formula & symmetry & system & theory & remark & result \\
\hline
amorphous Si2N2O with 1.7 NH2, 3.4 OH and 3.4 NH per nm² & - & reaction NH2* + N2H4 → NHNH2* + NH3 (surface group's replacement), 1.18 nm² supercell & r²SCAN+rVV10 & one patch of a glass that a learned potential made & calculated band gap of the thin slab before the reaction step (surface states included) 4.44 eV; calculated HOMO–LUMO gap of the thin slab at the TS (including surface states) 4.32 eV \\
amorphous SiO$_{2}$ capped with amorphous HfO$_{2}$ & - & Si atom (bonded to 4 O at 1.57 to 1.64 Å; bonded to the added O; 0.3 Å into the amorphous SiO2 from the interface) at interstitial O (charge -2; 1.1 Å into the amorphous HfO2 from the interface) in a stack & HSE06 & one small model of the interface & ground-state IAO charge of Si 1.73 e \\
Ge–Ge bond scission in the Ge model cluster GeH$_{2}$(GeH$_{3}$)–GeH$_{3}$ by F⁻(aq) & - & etchant at 1 mol/L, no additional explicit waters, direct adduct-free path & PBE0-D3(BJ)/SMD//B3LYP-D4 & this method missed its lab check; rough, as its top isn't a saddle; with so few waters the barrier may be far off; ωB97M-V's barriers for Ge and SiGe are far above those from measured etch rates & largest free energy barrier at 25 °C measured from the reactants or any preceding minimum 68.4 kJ/mol; log10 of the per-bond transition state theory rate in s⁻¹ at 25 °C in 1 M etchant 0.8 \\
HBr-treated amorphous InGaZnO$_{4}$ (bare before treatment, 6.0 HBr/nm² adsorbed) & - & removal of one surface atom as ZnBr2(g), 1.16 nm² surface cell & r²SCAN+rVV10 & not checked against measurements; a rebuilt layer, which a real surface needn't reach; an upper bound; one patch of a glass that a learned potential made & removal energy at the easiest site found, with any ligands taken from the surface 2.43 eV \\
OH/H-terminated Si$_{0.5}$Ge$_{0.5}$(100) (OH on Si and H on Ge of each dimer, alternating sides along the row) & - & In atom (in C2H6In; bonded to 2 C, and to O of the surface) of the adsorbed product of the step O-H* + InMe3 → O-InMe2* + CH4, coverage = 0.82/nm2 & PBEsol ΔSCF on r²SCAN+rVV10 geometries & not checked against measurements; one random arrangement of the alloy; the product may have lower forms & In 3d5/2 core-level shift vs. In bonded to 3 C in gas-phase TMIn -1.04 eV \\
Si$_{2}$H$_{6}$ on Si-terminated tetragonal MoSi$_{2}$(112) in the presence of preadsorbed chlorine (8.1 × 10¹⁴ atoms/cm²) & - & surface cell area 1.24 nm² & optB88-vdW//rev-vdW-DF2 & the same calculation in rev-vdW-DF2 missed its lab check on clean surfaces; the surface itself rearranges; the layer has a lower arrangement that the search missed; may include a further rebuilding of the surface & E$_{ads}$ (negative if bound) -0.50 eV; adsorption energy difference from the bare surface (positive if weaker) -0.04 eV \\
amorphous InGaZnO_x (In/Ga/Zn molar ratio 2/3/1) & - & Zn atom (bonded to 4 O; 3.40 Å from the defect) at interstitial H (charge -1; as a hydroxyl; nearest metals Ga at 2.6 Å, Ga at 2.6 Å, Ga at 2.8 Å, Ga at 3.4 Å and Zn at 3.4 Å) & r²SCAN & not checked against measurements; a learned potential made the glass; it may ionize in a larger cell; metals trap two of the electrons, and in HSE06 such forms are almost never as stable as charge +1; without the cell's charged background, about 0.2 eV higher per unit of positive charge; with the core hole its sign may differ & initial-state ΔBE(Zn 1s) vs. the Zn mean in the defect-free film 0.15 eV; initial-state ΔBE(Zn 1s) vs. the same atom without the defect 0.19 eV \\
bare, unpassivated (110) InP & - & O atom (in OH; bonded to H, and to In of the surface) of the adsorbed product of the step H2O → OH* + H* (H2O dissociates at a bond to H), coverage = 0.68/nm2 & r²SCAN ΔSCF on r²SCAN+rVV10 geometries & its lab check passed, but had no case like this; the product may have lower forms & E$_{B}$(O 1s) (adsorbate-free surface E$_{vac}$ = 0, calibrated to one experimental line) 534.61 eV \\
AlN (0001) face with adsorbed fluorine (F/top-layer Al atomic ratio = 0.75) & - & surface Al atom (bonded to 3 N and F; 1.8 Å below the adsorbate-free surface's top heavy atom) beside intact adsorbed BCl3, coverage = 1.00/nm2 & PBEsol ΔSCF on r²SCAN+rVV10 geometries & its lab check passed, but had no case like this; the slab has an unscreened polarization field; the slab's own field lowers the top's lines by roughly 0.55 eV against the substrate's; a bond of the surface opens & Al 2p3/2 binding energy shift relative to the substrate peak 0.86 eV \\
interstitial fluorine in an a-HfO$_{2}$ stack contacted on both sides by TiN(001) electrodes & - & 9.1 Å from the electrode's outer plane at interface 2, in the amorphous HfO$_{2}$, 8.6×10¹³ per cm² & r²SCAN & one site in one model; the defect moves or rebonds away from this site & charge state at the electrode Fermi level -1 e; change in the electrode's Bader electron count caused by the defect -0.39; q$_{B}$(F), the net Bader charge -0.81 e; d(F–Hf), shortest bond of the F atom 2.140 angstrom \\
H/Ru(10$\bar{1}$0) with 2.2 H atoms nm⁻² adsorbed on the originally clean surface & - & 0.92 nm² surface cell & r²SCAN+rVV10 & from a provisional projection; its electronic state is in doubt; r2SCAN+rVV10's magnetism here may be an artefact & mean H-Ru ICOHP for added hydrogen bonded to 2 Ru -2.14 eV; mean H-Ru bond order (ICOBI) for added H bonded to 2 Ru 0.33 \\
CuI (bulk) & F-43m & etch reaction CuI(s) + 2 pyridine(g) → CuI(py)2(g) (py = pyridine) & ωB97M-V//r²SCAN+rVV10 & only r2SCAN+rVV10 has a lab check's verdict & net reaction energy per atom removed 0.25 eV \\
diamond-cubic germanium & - & $\mathrm{O_{i}}$–$\mathrm{C_{Ge}}$, at the measured lattice, charge 0, Cs symmetry, local vibrational mode: the highest of 5, an asymmetric Ge-O-Ge stretch & r²SCAN & - & fraction of the mode's kinetic energy localized on the defect's O atom 0.91; kinetic energy distribution (KED) fraction for one germanium atom 1.76 Å from the defect's oxygen 0.05; kinetic energy distribution (KED) fraction for one germanium atom 1.79 Å from the defect's oxygen 0.03; angle between ⟨111⟩ and the displacement of the defect O atom 4 ° \\
GaSb & F-43m & under a constant hydrostatic tension of 2 GPa, in tension along [111], other stresses relaxed, stress and strain counted from the hydrostatic state & r²SCAN & - & enthalpy change ΔH at a tensile strain of 13.8% 123.1 meV atom⁻¹; enthalpy change ΔH at a tensile strain of 15% 140.2 meV atom⁻¹; enthalpy change ΔH at a tensile strain of 15.6% 148.6 meV atom⁻¹; enthalpy change ΔH at a tensile strain of 16.2% 157.0 meV atom⁻¹; enthalpy change ΔH at a tensile strain of 17.5% 173.0 meV atom⁻¹ \\
Si$_{3}$H$_{8}$* → SiH$_{3}$SiH$_{2}$SiH$_{2}$* + H* on Si-precovered Co/Si-terminated CoSi(100) (13.7 Si/nm²) & - & surface cell area 1.17 nm² & harmonic transition-state theory on RPBE//rev-vdW-DF2 & - & log10 k$_{b}$ (s⁻¹ per site, unit coverages) at 300 °C -5.0; log10 of the reaction probability per incident gas molecule at 300 °C -14.7 \\
tetragonal dizinc stannate & P4$_{1}$22, No. 91 & $\mathrm{Sr_{Zn}}$, at the 4c position, 4 × O at ⟨d⟩ = 1.99 Å & r²SCAN & - & number of unpaired electrons in the +1 charge state 1; number of unpaired electrons in the 0 charge state 0.0 \\
amorphous In-Ga-Zn oxide (In:Ga:Zn = 3:1:2) & - & O atom (bonded to 1 In and 2 Ga; to 2 In and 2 Ga without the defect; 3.03 Å from the defect) at an O vacancy (charge +2; the missing O was bonded to 1 In, 1 Ga and 1 Zn; nearest metals Zn at 1.8 Å, Ga at 2.0 Å, In at 2.6 Å, In at 3.3 Å and In at 3.4 Å) & r²SCAN & such values missed their lab check; a learned potential made the glass; the structure isn't a minimum in HSE06 & nuclear quadrupole coupling constant C_Q of ¹⁷O 5.43 MHz; asymmetry parameter η of the electric field gradient tensor 0.14 \\
the reaction HCOOH* → COOH* + H* on Ir(111) precovered with 2.5 Me-amd per nm² & - & 1.61 nm² cell, Me-amd: N,N'-dimethylacetamidinate & RPBE//rev-vdW-DF2 & - & E$_{a}$ from the adsorbed reactant 0.98 eV; reverse activation barrier from the separately adsorbed products 0.84 eV \\
monoclinic zirconium oxide & - & $\mathrm{N_{O}}$–$\mathrm{Mg_{Zr}}$, charge +3, at a 3-fold site of O, C1 symmetry, local vibrational mode: the 2nd highest of 3, mainly a stretch of O-N & HSE06 at r²SCAN's lattice & its lab check passed, but had no case like this & harmonic vibrational frequency 1329 1/cm \\
2H-WSe2 & P63/mmc & Ta on W's site next to interstitial H, 2H polytype, at the measured lattice, charge 0, C2v symmetry, local vibrational mode: the highest of 3 & PBEsol & - & harmonic vibrational frequency 1394 1/cm \\
α-quartz SiO$_{2}$(0001) with 9.7 OH per nm², all in geminal Si(OH)2 pairs & - & etch step (*O)SiF3 + HF(g) + iPrOH(g) → *OH + CH3(CH(CH3)(OH))(g) + SiF4(g) (HF breaking the last Si-O back bond, with iPrOH as the proton's relay; once the site has reacted with 1 HF), 1.44 nm² surface cell & transition-state theory on r²SCAN+rVV10 & this method missed its lab check on barriers; the products lie above the transition state & log10 k$_{ads}$→TS (s⁻¹) at 25 °C, adsorbed state as reactant -6.0; log10 k$_{ads}$→TS (s⁻¹) at 250 °C, adsorbed state as reactant 1.1; log10 k$_{ads}$→TS (s⁻¹) at 600 °C, adsorbed state as reactant 5.0 \\
amorphous In-Zn oxide (In:Zn = 1:3) & - & O atom (bonded to 5 Zn; to 4 Zn without the defect; 2.47 Å from the defect) at an O vacancy holding one H (charge -1; as H on metal; the missing O was bonded to 1 In and 3 Zn; nearest metals Zn at 1.3 Å, In at 2.0 Å, Zn at 2.1 Å, Zn at 2.3 Å and Zn at 3.1 Å) & r²SCAN & such values missed their lab check; a learned potential made the glass; it may ionize in a larger cell; metals trap two of the electrons, and in HSE06 such forms are almost never as stable as charge +1 & nuclear quadrupole coupling constant C_Q of ¹⁷O -3.03 MHz; asymmetry parameter η of the electric field gradient tensor 0.68 \\
reaction MoO(Cp)* → Mo(Cp)* + O* on Mo(321) & - & - & harmonic transition-state theory on r²SCAN+rVV10//rev-vdW-DF2 & the same calculation in rev-vdW-DF2 missed its lab check on barriers; an adsorbate's ring lies on the surface, and has nearly left its metal & log10(k$_{1}$/s⁻¹), forward step, T = 200 °C 8.4; log10(k$_{1}$/s⁻¹), forward step, T = 300 °C 9.2; log10(k$_{1}$/s⁻¹), forward step, T = 400 °C 9.7 \\
the aqueous cleavage of the Zr-N bond of ZrF3-NH2 (a cluster model of the oxidised surface of a nitride of Zr) by acid hydrolysis with H3O⁺ & - & 3 further explicit waters, etchant at 1 mol/L, hydrolysis & DLPNO-CCSD(T)/CBS//B3LYP-D4 plus ωB97M-V/SMD solvation & this method missed its lab check; includes the metal's uptake of water; the metal may hold too few waters & relative Gibbs energy of the pre-reactive complex (25 °C, separated reactants as zero) -159.9 kJ/mol; TS Gibbs energy relative to the separated reactants at 25 °C (Zr-N breaks, H transfers) -113.5 kJ/mol; ΔG(separated reactants → product complex) at 25 °C -174.5 kJ/mol \\